DFT results

PH<sub>3</sub>/GaAs(110)-(OH,H) with one OH on every top Ga and one H on every top As, coverage 0.74 per nm², intact by r²SCAN+rVV10 (remark: the surface is metastable, as it has a lower form) -> deformation energy of the surface 0.02 eV, adsorbate distortion energy 0.01 eV, interaction energy between the distorted adsorbate and distorted surface -0.34 eV, E<sub>c</sub>^nl contribution to E<sub>ads</sub> -0.11 eV, zero-point vibrational energy difference upon adsorption 0.05 eV, highest harmonic ν̃ of the adsorbate 2444 cm⁻¹
SiMe3Cl adsorbed on GaN(10-10), with one F on each top Ga and one H on each top N, coverage 1.01 per nm², intact by r²SCAN+rVV10 (remark: at best metastable, as a reacted form is lower in r2SCAN+rVV10) -> deformation energy of the surface 0.04 eV, adsorbate distortion energy 0.02 eV, interaction energy between the distorted adsorbate and distorted surface -0.75 eV, E<sub>c</sub>^nl contribution to E<sub>ads</sub> -0.36 eV
F<sub>2</sub> adsorbed on monolayer WS<sub>2</sub> (freestanding), coverage 0.72 per nm², intact by r²SCAN+rVV10 (remark: at best metastable, as a reacted form is lower in r2SCAN+rVV10) -> deformation energy of the surface 0.00 eV, adsorbate distortion energy 0.00 eV, interaction energy between the distorted adsorbate and distorted surface -0.12 eV, E<sub>c</sub>^nl contribution to E<sub>ads</sub> -0.08 eV, zero-point vibrational energy difference upon adsorption 0.01 eV, highest harmonic ν̃ of the adsorbate 985 cm⁻¹
XeF<sub>2</sub> on a fluorinated bixbyite In<sub>2</sub>O<sub>3</sub>(111) slab with 3.4 F in bridging sites per nm², coverage 0.56 per nm², intact by r²SCAN+rVV10 (remark: at best metastable, as a reacted form is lower in r2SCAN+rVV10) -> deformation energy of the surface 0.07 eV, adsorbate distortion energy 0.07 eV, interaction energy between the distorted adsorbate and distorted surface -1.01 eV, E<sub>c</sub>^nl contribution to E<sub>ads</sub> -0.22 eV, zero-point vibrational energy difference upon adsorption 0.02 eV, highest harmonic ν̃ of the adsorbate 555 cm⁻¹